## Y6SeO12 (space group R-3, No. 148)
DFT (r2SCAN) results
electronic dielectric constant: 3.99
ε_ion: 11.2
index of refraction (n): 2.00
optical birefringence: 0.015
reflectance in the transparent region below the gap: 0.111
electronic polarisability: 29.8 Å³ per formula unit

## Sr2CaMoO6 (space group Pmmn)
hybrid DFT (HSE06) results
electronic dielectric constant: 3.94
index of refraction (n): 1.98
optical birefringence: 0.059
reflectance in the transparent region below the gap: 0.109
electronic polarisability: 16.8 Å³ per formula unit

## Li2TeS3 (space group P21/c)
DFT (r2SCAN) results
electronic dielectric constant: 6.88
ε_ion: 8.62
index of refraction (n): 2.62
optical birefringence: 0.367
reflectance in the transparent region below the gap: 0.201
electronic polarisability: 19.6 Å³ per formula unit

## MgBeSn2As4 (space group I-4)
r2SCAN and r2SCAN+rVV10 results
electronic dielectric constant: 11.0
ε_ion: 2.15
index of refraction (n): 3.31
optical birefringence: 0.006
reflectance in the transparent region below the gap: 0.287
electronic polarisability: 36.0 Å³ per formula unit

## MgZr2O5 (space group Cmcm)
hybrid DFT (HSE06) results
electronic dielectric constant: 3.51
index of refraction (n): 1.87
optical birefringence: 0.072
reflectance in the transparent region below the gap: 0.092
electronic polarisability: 11.7 Å³ per formula unit

## TlVO2(SO4)·3H2O (space group P21)
DFT (r2SCAN) results
electronic dielectric constant: 3.00
ε_ion: 5.64
index of refraction (n): 1.73
optical birefringence: 0.063
reflectance in the transparent region below the gap: 0.072
electronic polarisability: 18.5 Å³ per formula unit

## YSbO4 (space group P21/c, No. 14)
hybrid DFT (HSE06) results
electronic dielectric constant: 3.84
index of refraction (n): 1.96
optical birefringence: 0.050
reflectance in the transparent region below the gap: 0.105
electronic polarisability: 8.69 Å³ per formula unit

## K2Pd(CN)4 (space group P21/c, No. 14)
hybrid DFT (HSE06) results
electronic dielectric constant: 2.32
index of refraction (n): 1.52
optical birefringence: 0.204
reflectance in the transparent region below the gap: 0.043
electronic polarisability: 16.3 Å³ per formula unit

## Ge4Te3Se (space group R3m, No. 160)
hybrid DFT (HSE06) results
electronic dielectric constant: 30.8
index of refraction (n): 5.55
optical birefringence: 0.518
reflectance in the transparent region below the gap: 0.482
electronic polarisability: 45.8 Å³ per formula unit

## Sr2IrO5 (space group Pnma)
r2SCAN and HSE06 results
remark: has imaginary modes
electronic dielectric constant: 5.22
index of refraction (n): 2.29
optical birefringence: 0.093
reflectance in the transparent region below the gap: 0.153
electronic polarisability: 15.1 Å³ per formula unit
ωLO,max: 775 cm^-1

## MgMn2O8 (space group P-3m1)
hybrid DFT (HSE06) results
electronic dielectric constant: 3.24
index of refraction (n): 1.80
optical birefringence: 0.072
reflectance in the transparent region below the gap: 0.082
electronic polarisability: 14.6 Å³ per formula unit

## titanium tungsten oxide TiWO4 (space group P2/m, No. 10)
r2SCAN+U and PBEsol+U results
electronic dielectric constant: 7.37
ε_ion: 52.7
index of refraction (n): 2.72
optical birefringence: 0.110
reflectance in the transparent region below the gap: 0.213
electronic polarisability: 10.8 Å³ per formula unit